Computed values

formula	symmetry	case	theory	optical reflectivity at a wavelength of 633 nm [%]	Q<sub>LSP</sub> (−ε′/ε″) at 633 nm	perceptual lightness L*	CIELAB red–green component	CIELAB b*	chroma in the L*a*b* color space
ordered HgGe<sub>0.5</sub>Si<sub>0.5</sub>As<sub>2</sub>	I-4, #82	wavelength: 633, thickness: 10	PBEsol	42	0.00	72	-1	-4	4
hexagonal Sb2Te	P-3m1	wavelength: 633, thickness: 10	r²SCAN+rVV10	72	0.22	88	1	-3	4
SrSb3O6	R-3	wavelength: 633, thickness: 10	PBEsol	16	0.00	52	-2	-9.5	10
1T-PtSe<sub>2</sub>	P-3m1, #164	wavelength: 633, thickness: 10	r²SCAN	48	0.00	74	2	-5	5